Calculations on beryllium telluride (F-43m) (under uniaxial tension along [111], all other stress components relaxed) with RPBE (remark: not checked against measurements) yield an engineering strain corresponding to the ideal tensile strength of 12.5 %.
Calculations on cadmium selenide (F-43m) (under uniaxial tension along [111], all other stress components relaxed) with RPBE (remark: not checked against measurements) yield an engineering strain corresponding to the ideal tensile strength of 12.5 %.
Calculations on cobalt disilicide (Fm-3m) (CaF2 prototype, tensile axis ∥ [211], all other σ_ij = 0) with RPBE (remark: not checked against measurements; in r2SCAN an instability sets in before the peak) yield an engineering strain corresponding to the ideal tensile strength of 25 %.
With r²SCAN, we obtain for KTaO3 (Pm-3m) (cubic perovskite structure, in tension along [100], other stresses relaxed) (remark: not checked against measurements; in r2SCAN an instability sets in before the peak) an engineering strain corresponding to the ideal tensile strength of 22.5 %.
With rev-vdW-DF2, we obtain for boron nitride (P6_3/mmc) (hexagonal layered structure stretched along [2-1-10], all other stress components relaxed) (remark: not checked against measurements; in r2SCAN+rVV10 an instability sets in before the peak) an engineering strain corresponding to the ideal tensile strength of 35 %.
With RPBE, we obtain for hafnium nitride (Fm-3m) (under uniaxial tension along [110], all other stress components relaxed) (remark: not checked against measurements; in r2SCAN an instability sets in before the peak) an engineering strain corresponding to the ideal tensile strength of 30 %.
With r²SCAN, we obtain for Ge (P63/mmc) (hexagonal-diamond structure, in tension along [0001], other stresses relaxed) (remark: not checked against measurements) an engineering strain corresponding to the ideal tensile strength of 17.5 %.
Calculations on Ti2AlC (P6_3/mmc) (MAX phase, uniaxial tension along [2-1-10], all other stress components relaxed) with PBEsol (remark: not checked against measurements) yield an engineering strain corresponding to the ideal tensile strength of 20 %.